DFT results

## wurtzite CdS (P6$_3$mc), +1.6% equibiaxial strain in (0001), other strain components zero
DFT (LDA) results
energy relative to the unstrained cell: 5.100 meV/atom
mean in-plane stress, positive in tension: 2.308 GPa

## Ni$_3$PdGe$_2$Si$_2$ (Pm), +2.4% equibiaxial strain in (100)
DFT (PBEsol) results
remark: doubtful
energy relative to the unstrained cell: 11.07 meV/atom

## Pt$_3$Cs$_2$S$_2$Se$_2$ (Fmm2), +2% equibiaxial strain in (001), other strain components zero
PET-OMAD-S+D3(BJ) (machine-learned potential) results
energy relative to the unstrained cell: 6.629 meV/atom
mean in-plane stress, positive in tension: 2.020 GPa

## CdCl$_2$ (R-3m), +2% equibiaxial strain in (0001)
RPBE+D3 results
energy relative to the unstrained cell: 3.249 meV/atom
mean in-plane stress, positive in tension: 1.143 GPa

## Ga$_3$N$_2$Sb (P3m1), +2.25% equibiaxial strain in (0001)
r2SCAN+rVV10 results
energy relative to the unstrained cell: 13.02 meV/atom
mean in-plane stress, positive in tension: 5.548 GPa

## SnS2 (Fd-3m), +2.25% biaxial strain in the (001) plane
PET-OMat-S (machine-learned potential) results
energy relative to the unstrained cell: 4.647 meV/atom
mean in-plane stress, positive in tension: 1.291 GPa

## Hg$_3$SeTe$_2$ (P3m1), uniaxial ε_[0001] = -3.6%, ε$_⊥$ = 0
DFT (PBEsol) results
energy relative to the unstrained cell: 10.51 meV/atom
uniaxial stress, positive in tension: -2.696 GPa

## ZrHfSi$_2$O$_8$ (I-4m2), uniaxial strain ε = +2.4% along [100]
DFT (PBEsol) results
energy relative to the unstrained cell: 7.008 meV/atom
uniaxial stress, positive in tension: 8.422 GPa

## SiO$_2$ (Fddd), -0.5% equibiaxial strain in (001)
BKS (force field) results
energy relative to the unstrained cell: 0.306 meV/atom
mean in-plane stress, positive in tension: -0.708 GPa

## cubic AgCs$_2$SbBr$_6$, -2% equibiaxial strain in (001)
DFT (LDA) results
energy relative to the unstrained cell: 6.541 meV/atom
mean in-plane stress, positive in tension: -1.706 GPa

## GeSiN$_2$O (Cm), uniaxial strain ε = +3% along [010]
DFT (PBE) results
remark: doubtful
energy relative to the unstrained cell: 7.661 meV/atom

## GeSi$_2$ (I-4m2), +1% equibiaxial strain in (001)
Tersoff (force field) results
energy relative to the unstrained cell: 1.909 meV/atom
mean in-plane stress, positive in tension: 1.455 GPa

## AlN, -1.5% equibiaxial strain in (0001)
DFT (LDA) results
energy relative to the unstrained cell: 6.939 meV/atom
mean in-plane stress, positive in tension: -7.430 GPa

## LiGeTaO$_5$ (C2/c), uniaxial ε_[010] = +2.4%, ε$_⊥$ = 0
PET-OMat-S (machine-learned potential) results
energy relative to the unstrained cell: 3.848 meV/atom
uniaxial stress, positive in tension: 3.898 GPa

## Si$_4$C$_3$Ge (Amm2), uniaxial strain ε = +1% along [001]
PET-OMat-S (machine-learned potential) results
energy relative to the unstrained cell: 0.893 meV/atom
uniaxial stress, positive in tension: 2.188 GPa

## KHF$_2$ (I4/mcm), uniaxial strain ε = -0.75% along [100]
PET-OMat-S+D3(BJ) (machine-learned potential) results
energy relative to the unstrained cell: 0.095 meV/atom
uniaxial stress, positive in tension: -0.300 GPa

## CdSc$_6$B$_2$Sb (P4/mmm), uniaxial strain ε = +1.2% along [001]
PET-OMAD-S (machine-learned potential) results
energy relative to the unstrained cell: 1.369 meV/atom
uniaxial stress, positive in tension: 1.900 GPa

## GeSi2O6 (C222), +1.6% biaxial strain in the (001) plane
rigid-ion Morse (force field) results
energy relative to the unstrained cell: 3.062 meV/atom
mean in-plane stress, positive in tension: 2.048 GPa

## GeSiO$_4$ (Cmmm), -2% equibiaxial strain in (001)
PET-OMat-S (machine-learned potential) results
energy relative to the unstrained cell: 9.134 meV/atom
mean in-plane stress, positive in tension: -8.721 GPa

## Ag5NiSn2 (Pm), +2.4% biaxial strain in the (100) plane
PET-OMat-S (machine-learned potential) results
energy relative to the unstrained cell: 6.106 meV/atom
mean in-plane stress, positive in tension: 2.213 GPa

## B6N5P (Cm), +2% biaxial strain in the (010) plane
DFT (PBEsol) results
energy relative to the unstrained cell: 13.23 meV/atom
mean in-plane stress, positive in tension: 15.40 GPa

## GaIn$_3$Te$_2$Se$_2$ (F222), -1.5% equibiaxial strain in (010)
DFT (PBE) results
energy relative to the unstrained cell: 2.348 meV/atom
mean in-plane stress, positive in tension: -0.823 GPa

## Fe$_2$Mn (C2/m), uniaxial strain ε = +1.2% along [001]
MEAM (force field) results
energy relative to the unstrained cell: 0.649 meV/atom
uniaxial stress, positive in tension: 1.424 GPa

## HgTe (F-43m), shear strain of +3% between the [110] and [001] directions
DFT (PBE) results
energy relative to the unstrained cell: 1.839 meV/atom
shear stress: 0.535 GPa

## W$_3$Ta$_3$N$_4$ (P4mm), uniaxial strain ε = -0.5% along [110]
MACE-MPA-0 (machine-learned potential) results
energy relative to the unstrained cell: 0.414 meV/atom
uniaxial stress, positive in tension: -2.245 GPa

## orthorhombic MgGeN2 (Pna21), +2% uniaxial strain along [010]
PET-OMat-S (machine-learned potential) results
energy relative to the unstrained cell: 2.863 meV/atom
uniaxial stress, positive in tension: 3.707 GPa

## Co$_7$Fe (Cmm2), uniaxial ε_[010] = +2%, ε$_⊥$ = 0
MACE-MPA-0 (machine-learned potential) results
energy relative to the unstrained cell: 4.615 meV/atom
uniaxial stress, positive in tension: 6.490 GPa

## chalcopyrite MgSiN$_2$, uniaxial strain ε = +3% along [110]
DFT (PBEsol) results
energy relative to the unstrained cell: 5.026 meV/atom
uniaxial stress, positive in tension: 5.080 GPa

## WMo3S6Se2 (P-6m2), +2.25% uniaxial strain along [11-20]
PET-OMat-S+D3(BJ) (machine-learned potential) results
energy relative to the unstrained cell: 5.195 meV/atom
uniaxial stress, positive in tension: 4.002 GPa

## SnTiPb$_2$O$_6$ (Pmm2), shear strain of +5.4% between the [010] and [001] directions
DFT (PBEsol) results
energy relative to the unstrained cell: 5.846 meV/atom
shear stress: 3.142 GPa

## Al$_4$GaAs$_4$Sb (R3m), -1.6% equibiaxial strain in (0001)
GFN1-xTB (tight binding) results
energy relative to the unstrained cell: 4.550 meV/atom
mean in-plane stress, positive in tension: -2.067 GPa

## AlCuCoW (P4mm), uniaxial ε_[100] = +2%, ε$_⊥$ = 0
EAM (force field) results
energy relative to the unstrained cell: 3.038 meV/atom
uniaxial stress, positive in tension: 3.444 GPa